Co1 Fe2 Mn2 in Fmmm by PBEsol -> ΔE_f 0.10 eV/atom